Calculated properties

Crystal	Symmetry	System	Functional	Remark	Average electron effective mass [mₑ]
Sr3AsSb	Pm-3m	at 2 GPa	PBEsol+D3(BJ)	-	0.04
1T-hafnium disulfide	No. 164	+2% strain along the [11̄00] axis, no transverse cell relaxation	LDA	doubtful	0.54
orthorhombic HfSi₂O₆	No. 21	-2.4% equibiaxial strain in (100)	PBEsol	-	0.56
Hf₃S₄Se₂	-	two-dimensional (2D) nanosheet, biaxial in-plane strain ε = +1.5%	WC	doubtful	0.44